{"formula": "polar orthorhombic (Pca21) ZrO2 with Gd on 6.25% of the cation sites and compensating vacancies on 1.56% of the O sites", "case": "(111) film at -2% biaxial strain, one quasi-random Zr30Gd2O63 cell", "xc": "r2SCAN+rVV10", "remark": "the polar phase is strongly distorted", "mean Born effective charge of Gd [e]": 4.08, "mean Born effective charge of Zr [e]": 5.37, "mean Born effective charge of O [e]": -2.68}
{"formula": "gadolinium-doped HfO2, monoclinic P21/c polymorph, 6.25% cation-site substitution, 1.56% of O sites vacant as compensation", "case": "epitaxially strained to the (111) plane of the polar phase at +3% biaxial strain, in its own lowest-energy orientation, single Hf30Gd2O63 SQS", "xc": "r2SCAN+rVV10", "mean Born effective charge of Gd [e]": 3.94, "mean Born effective charge of Hf [e]": 5.12, "mean Born effective charge of O [e]": -2.56}
{"formula": "HfO2 in the tetragonal P42/nmc structure with Gd replacing 12.5% of the cations, charge-balanced by vacancies on 3.12% of the O sites", "case": "epitaxially strained to the (001) plane of the polar phase at 0% biaxial strain, in its own lowest-energy orientation, single Hf28Gd4O62 SQS", "xc": "r2SCAN+rVV10", "remark": "the tetragonal cell is distorted, and is tetragonal only on average", "mean Born effective charge of Gd [e]": 3.99, "mean Born effective charge of Hf [e]": 5.15, "mean Born effective charge of O [e]": -2.58}